Within DFT (r2SCAN), an O atom (neighbours In at 2.02 Å (which has 5 O), In at 2.16 Å (5 O), In at 2.24 Å (4 O); 3.88 Å from the defect) at an O vacancy holding one H (charge -1; as H on metal; the missing O was bonded to 3 In and 1 Ga; nearest metals Ga at 1.8 Å, In at 2.2 Å, In at 2.4 Å, In at 2.5 Å and Ga at 3.4 Å) in amorphous indium gallium zinc oxide with an atomic ratio of In:Ga:Zn = 2:1:2 (remark: not checked against measurements; a learned potential made the glass; it may ionize in a larger cell; metals trap two of the electrons, and in HSE06 such forms are almost never as stable as charge +1; without the cell's charged background, about 0.2 eV higher per unit of positive charge; with the core hole its sign may differ) is found to have an initial-state O 1s binding-energy shift (relative to its element's mean in the defect-free film) of -0.53 eV and an initial-state O 1s binding-energy shift (relative to the same atom without the defect) of -0.53 eV. C<sub>Si</sub>-S<sub>O</sub> in alpha-quartz silicon dioxide (charge +1, spin 1/2, about C1 symmetry, nucleus: O with 2 Si at 1.61 Å, 3.17 Å from the atom with the most spin) was studied in DD-PBE0 on HSE06 geometries, where its isotropic ¹⁷O hyperfine coupling a equals -7.71 MHz, its axial ¹⁷O hyperfine coupling b (A∥ = a + 2b) equals -1.97 MHz, its quadrupole coupling eQVzz/h of ¹⁷O equals -5.45 MHz and its net spin on the atom (in its Voronoi cell) equals 0.016 electrons.